r2SCAN + SOC predicts that Sr2TeSe (P4/mmm) has a valence-band spin-splitting energy of 0.00 meV, a valence-band spin-splitting constant of 0.00 eV Å, a CB spin splitting of 0.00 meV and a spin-splitting parameter α of the conduction band of 0.00 eV Å.
r2SCAN + SOC predicts that LiCd2GaO4 (lithium cadmium gallium oxide) (I-4) has a valence-band spin-splitting energy of 0.00 meV and a CB spin splitting of 0.00 meV.